Computed values

NZr2 in I4_1/amd | PBEsol | ρ: 6.80 g/cm³ | E_hull (compound itself excluded from the hull): -30 meV/atom | DOS at the Fermi level: 0.41 per eV per atom
Ga4ScTi in I-4m2, (001) face | r²SCAN (remark: on the Sc side of (001), next to Sc, at a higher saddle than the lowest, with the bond at 1.24 Å) | r²SCAN transition state energy for dissociative chemisorption of N2: 0.03 eV
Au2In5K3 in Ibam, H_i | r²SCAN | difference in total cell magnetic moment (with minus without one interstitial H atom): 0.00 Bohr magnetons
HoVO4 (holmium orthovanadate) in I4_1/amd | r2SCAN+rVV10 | ΔEf: -3.36 eV per atom